Formula; Functional; Remark; Result
P63/mmc NbSe2(0001) on Fm-3m TaN(100); r2SCAN+rVV10; -; "work of separation 1.97 J/m²; shortest distance across 2.67 Å; contact potential 2.87 eV"
orthorhombic Rb2S3(110) with a monoclinic MgGeO3(11-1) overlayer; r2SCAN+rVV10; -; "work of separation 0.852 J/m²; shortest distance across 2.25 Å; interface dipole 2.68 eV"
Ag(111) on top of BaO-terminated BaZrO3(001); r2SCAN+rVV10 with HSE06 band edges; -; electron barrier 2.53 eV
tetragonal BaTiO3(100) with a B2 NdZn(100) overlayer; r2SCAN+rVV10; -; "shortest distance across 2.47 Å; interface dipole -1.09 eV"
film of amorphous Hf0.6Ti0.4O2 on GaN; r2SCAN with hybrid band edges; a learned potential made the glass; hole barrier 0.921 eV
CuZn(110) on top of Hf-terminated SrHfO3(101); r2SCAN+rVV10; this method failed a lab check: a work of adhesion's change between two substrates; "work of separation 1.13 J/m²; work of adhesion (at most twice the metal's surface energy) 1.13 J/m²; contact angle 107 degrees"
P63/mmc Mg(10-10) on Pbam Ru5Si3(010); r2SCAN+rVV10; -; "work of separation 2.68 J/m²; shortest distance across 2.64 Å; contact potential -0.979 eV"
Pm-3m TlBr(110) on C2/m Al2O3(100), fit 2; r2SCAN+rVV10; -; "work of separation 0.489 J/m²; shortest distance across 2.83 Å; interface dipole -0.103 eV"
Cu(111) on top of Sr-terminated SrSnO3(010); r2SCAN+rVV10 with HSE06 band edges; -; electron barrier 0.613 eV
Pm-3m KNiF3(100) on Fd-3m Ge(100); r2SCAN+rVV10; -; "work of separation 0.746 J/m²; shortest distance across 2.00 Å; interface dipole -0.425 eV"
film of amorphous Ge2Sc2O7 on GaN; r2SCAN with hybrid band edges; a learned potential made the glass; hole barrier 1.17 eV
P-4m2 InGaAs2(100) [zincblende (110)] on P-4m2 AlGaAs2(100) [zincblende (110)]; r2SCAN+rVV10 with HSE06 band edges; -; "valence offset (film less substrate) 0.430 eV; conduction offset (film less substrate) -0.761 eV"